First-principles data

Calculations on gaseous InCl2(NMe2) (name: dichloro(dimethylamido)indium) with binary-encounter-Bethe (BEB) theory on G0W0 levels//ωB97X-D3(BJ) (remark: not checked against measurements) yield a total ionization cross section at an incident electron energy of 10 eV of 0.172 Å², a total ionization cross section at an incident electron energy of 12 eV of 0.605 Å², a total ionization cross section at an incident electron energy of 15 eV of 2.83 Å², a total ionization cross section at an incident electron energy of 20 eV of 7.14 Å², a total ionization cross section at an incident electron energy of 30 eV of 13.1 Å² and a total ionization cross section at an incident electron energy of 50 eV of 18.0 Å².
With binary-encounter-Bethe (BEB) theory on G0W0 levels//ωB97X-D3(BJ), we obtain for gaseous SnH3(NEt2) (name: (diethylamido)trihydridotin) (remark: not checked against measurements) a total ionization cross section at an incident electron energy of 10 eV of 0.327 Å², a total ionization cross section at an incident electron energy of 12 eV of 0.839 Å², a total ionization cross section at an incident electron energy of 15 eV of 3.11 Å², a total ionization cross section at an incident electron energy of 20 eV of 7.75 Å², a total ionization cross section at an incident electron energy of 30 eV of 14.2 Å² and a total ionization cross section at an incident electron energy of 50 eV of 19.0 Å².